| formula | space group | theory | average Bader charge of Nb [e] | average Bader charge of Ru [e] | average Bader charge of Si [e] |
|---|---|---|---|---|---|
| orthorhombic niobium ruthenium silicide NbRuSi | Pnma, no. 62 | r2SCAN | 1.26 | -1.10 | -0.16 |